Calculated properties

Within r2SCAN meta-GGA, AgAuNiSn (P3m1) is found to have a D(E) averaged from about 0.2 eV below to about 0.2 eV above EF of 0.360 states/eV per atom and an average Fermi velocity of 6.262 10⁵ m/s. Sn2TaZr3 (P-3m1) was studied in TPSS, where its D(E) averaged from about 0.2 eV below to about 0.2 eV above EF equals 0.643 states/eV per atom. Within HSE12s+SOC, HfNbO6Pb2 (I4mm) is found to have a D(E) averaged from about 0.2 eV below to about 0.2 eV above EF of 0.310 states/eV per atom. Within DFT (PBEsol), NbRuFeIn (F-43m) (+1.5% biaxial strain in the (001) plane) is found to have a D(E) averaged from about 0.2 eV below to about 0.2 eV above EF of 0.268 states/eV per atom, an average Fermi velocity of 1.987 10⁵ m/s, a strain energy of 7.209 meV/atom and a direction-averaged in-plane stress σip (positive for tension) of 5.117 GPa. Within WC, Cu8V (I4/mmm) (remark: not the ground state) is found to have a D(E) averaged from about 0.2 eV below to about 0.2 eV above EF of 0.730 states/eV per atom, a near-EF spin polarization of 36.47 % and a maximum local spin moment of 1.744 μ_B. Within DFT (PBEsol), PdAu2 (C2/m) (-1.2% uniaxial strain along [010]) is found to have a D(E) averaged from about 0.2 eV below to about 0.2 eV above EF of 0.371 states/eV per atom and a uniaxial tensile stress (negative in compression) of -0.749 GPa. Within WC, Co5In2Ni (R3m) (remark: doubtful: the average over energy may be far from the value at the Fermi level itself, and can even change the other way) is found to have a D(E) averaged from about 0.2 eV below to about 0.2 eV above EF of 1.077 states/eV per atom. Within HSE06 hybrid DFT, Al2GaMgZn (I4mm) is found to have a D(E) averaged from about 0.2 eV below to about 0.2 eV above EF of 0.202 states/eV per atom. bismuth oxytelluride (Bi2O2Te) (I4/mmm) was studied in DFT (PBEsol), where its D(E) averaged from about 0.2 eV below to about 0.2 eV above EF equals 0.058 states/eV per atom, its Hill shear modulus equals 38.13 GPa, its Young's modulus (Voigt–Reuss–Hill average) equals 98.77 GPa, its elastic stiffness c11 equals 146.2 GPa, its elastic stiffness c12 equals 74.94 GPa and its elastic stiffness c13 equals 49.32 GPa. Within AM05, Co3Ni2PtW2 (Pmm2) is found to have a D(E) averaged from about 0.2 eV below to about 0.2 eV above EF of 0.782 states/eV per atom. Within DFT (PBEsol), BaPbCoGe2 (I4mm) is found to have a D(E) averaged from about 0.2 eV below to about 0.2 eV above EF of 0.533 states/eV per atom, a Hill shear modulus of 39.47 GPa, a Young's modulus (Voigt–Reuss–Hill average) of 100.7 GPa, an elastic stiffness c11 of 132.6 GPa, an elastic stiffness c12 of 44.92 GPa and an elastic stiffness c13 of 48.79 GPa. Within HSE12s+SOC, MoOs3 (Pmmn) (in the unit cell of CrOs3) is found to have a D(E) averaged from about 0.2 eV below to about 0.2 eV above EF of 0.625 states/eV per atom. Fe5MnPt4 (P4/mmm) was studied in DFT-LDA (remark: doubtful), where its D(E) averaged from about 0.2 eV below to about 0.2 eV above EF equals 0.877 states/eV per atom, its near-EF spin polarization equals -13.02 % and its maximum local spin moment equals 2.713 μ_B. C2PbSi (Pmm2) (under an applied pressure of 1 GPa) was studied in rev-vdW-DF2, where its D(E) averaged from about 0.2 eV below to about 0.2 eV above EF equals 0.339 states/eV per atom. Within HSE06 hybrid DFT, Cd2Mg3Pt2 (R-3m) (in the unit cell of Mg3Pt2In2) is found to have a D(E) averaged from about 0.2 eV below to about 0.2 eV above EF of 0.310 states/eV per atom, a Hill shear modulus of 19.53 GPa, a Young's modulus (Voigt–Reuss–Hill average) of 54.38 GPa, an elastic stiffness c11 of 136.4 GPa, an elastic stiffness c12 of 108.4 GPa and an elastic stiffness c13 of 47.73 GPa. Within r2SCAN+rVV10, rutile ruthenium dioxide (-2% (001) biaxial strain) is found to have a D(E) averaged from about 0.2 eV below to about 0.2 eV above EF of 0.476 states/eV per atom. Within DFT-LDA, AuHgS (Cmcm) is found to have a D(E) averaged from about 0.2 eV below to about 0.2 eV above EF of 0.554 states/eV per atom. MoSi3Ta4 (Cmmm) (under an applied pressure of 2 GPa) was studied in LAK, where its D(E) averaged from about 0.2 eV below to about 0.2 eV above EF equals 0.511 states/eV per atom. Within HSE12s, Zr2CoNiSi2 (C2/m) (+1.5% uniaxial strain along [100], other dimensions held) is found to have a D(E) averaged from about 0.2 eV below to about 0.2 eV above EF of 0.369 states/eV per atom, a strain energy of 3.441 meV/atom and a uniaxial tensile stress (negative in compression) of 4.960 GPa. Within DFT-LDA, CoCuRu2 (P4/mmm) is found to have a D(E) averaged from about 0.2 eV below to about 0.2 eV above EF of 1.255 states/eV per atom, an average Fermi velocity of 3.208 10⁵ m/s, a near-EF spin polarization of -9.49 % and a maximum local spin moment of 0.539 μ_B. Within DFT-LDA, H6PbSr (R-3) (remark: doubtful) is found to have a D(E) averaged from about 0.2 eV below to about 0.2 eV above EF of 0.089 states/eV per atom, an elastic stiffness c11 of 79.73 GPa, an elastic stiffness c12 of 23.23 GPa, an elastic stiffness c13 of 9.62 GPa, an elastic stiffness c33 of 139.7 GPa and an elastic stiffness c44 of -6.61 GPa. ZrCu3S4 (P-43m) (-1.5% biaxial strain in the (001) plane, other dimensions held) was studied in rev-vdW-DF2, where its D(E) averaged from about 0.2 eV below to about 0.2 eV above EF equals 0.996 states/eV per atom. Within HSE06 hybrid DFT, Se3TeTiZr (Cm) (-3% (100) biaxial strain) is found to have a D(E) averaged from about 0.2 eV below to about 0.2 eV above EF of 0.125 states/eV per atom. GaBSb2 (R3m) was studied in optB86b-vdW, where its D(E) averaged from about 0.2 eV below to about 0.2 eV above EF equals 0.071 states/eV per atom. InPd3 (Pm-3m) (uniaxially strained by -0.8% along [111]) was studied in vdW-DF3-opt1, where its D(E) averaged from about 0.2 eV below to about 0.2 eV above EF equals 0.823 states/eV per atom, its average Fermi velocity equals 3.507 10⁵ m/s, its strain energy equals 0.603 meV/atom and its uniaxial tensile stress (negative in compression) equals -1.504 GPa. CoCu3Hf4 (Pmm2) was studied in r2SCAN meta-GGA, where its D(E) averaged from about 0.2 eV below to about 0.2 eV above EF equals 0.870 states/eV per atom. Within r2SCAN meta-GGA, germanium selenide (GeSe) (P63/mmc) (under an applied pressure of 0.5 GPa) is found to have a D(E) averaged from about 0.2 eV below to about 0.2 eV above EF of 0.132 states/eV per atom. C2Sn2TiZr3 (P3m1) (uniaxially strained by +2.4% along [11-20]) was studied in mTASK, where its D(E) averaged from about 0.2 eV below to about 0.2 eV above EF equals 0.374 states/eV per atom. CoNi5 (P4/mmm) (+1.5% (001) biaxial strain) was studied in DFT (PBEsol), where its D(E) averaged from about 0.2 eV below to about 0.2 eV above EF equals 1.415 states/eV per atom, its near-EF spin polarization equals -76.56 %, its maximum local spin moment equals 1.723 μ_B, its strain energy equals 4.469 meV/atom and its direction-averaged in-plane stress σip (positive for tension) equals 4.284 GPa. Within r2SCAN+SOC, ordered Nb0.75Ta0.25Co (P4/mmm) is found to have a D(E) averaged from about 0.2 eV below to about 0.2 eV above EF of 0.375 states/eV per atom, a maximum local spin moment of 1.685 μ_B and a highest atom-resolved orbital moment mL in absolute value of 0.076 μ_B. Within DFT-LDA, CdGa2La3Rh2 (Amm2) is found to have a D(E) averaged from about 0.2 eV below to about 0.2 eV above EF of 0.785 states/eV per atom, a Hill shear modulus of 19.64 GPa, a Young's modulus (Voigt–Reuss–Hill average) of 54.40 GPa, a Voigt-Reuss-Hill Poisson ratio ν_VRH of 0.385, a longitudinal sound speed in the polycrystalline material of 3.592 km/s and a vt (polycrystal) of 1.555 km/s. Al2CNb6 (Immm) (in the unit cell of V6Al2C) was studied in r2SCAN meta-GGA, where its D(E) averaged from about 0.2 eV below to about 0.2 eV above EF equals 0.537 states/eV per atom.